Simulation summary

With optB88-vdW//rev-vdW-DF2, we obtain for the elementary step *NH → *H + *N on Ni(111) (remark: not checked against measurements) an energy of reaction with all species adsorbed separately of 0.32 eV.
With DFT-PBEsol, we obtain for the band of the Ge-H stretch of GeH bonded to three Ge (4 modes per cell) on Ge(100)-2×1 saturated with one OH and one H per dimer (OH groups aligned on one side of the row) (1.3 nm² cell) a mean internuclear distance r of the bonds taking part in the stretch of 1.548 Å.
Calculations on the reaction O-H* + O-SiH2I* → (O)2SiH2* + HI (later ligand exchange; following O-H* + SiH2I2 → O-SiH2I* + HI; the grafted Si is bonded to one O of the surface) on amorphous SiO2 with 4.1 OH per nm² (1.45 nm² cell) with r²SCAN+rVV10 (remark: one patch of a glass that a learned potential made) yield a lower bound on the magnitude of the imaginary frequency at the transition state of 27 cm-1.
With HSE06 (relaxed in HSE06), we obtain for one N atom replacing one O atom in amorphous Ga-Zn oxide (Ga:Zn atomic ratio 2:1) (at an O site originally bonded to Ga at 1.84 Å, Ga at 1.86 Å, Ga at 1.87 Å) (remark: a learned potential made the glass; not checked against measurements, and a related check on crystals missed; one site in one model) an energy of reaction of ½N2 with the oxygen vacancy of charge 0 to give a filled site of charge -1 (Fermi level at the bottom of the conduction band, negative if energetically favourable) of -1.44 eV and an energy of reaction of ½N2 with the oxygen vacancy of charge +2 to give a filled site of charge -1 (Fermi level at the bottom of the conduction band, negative if energetically favourable) of -3.31 eV.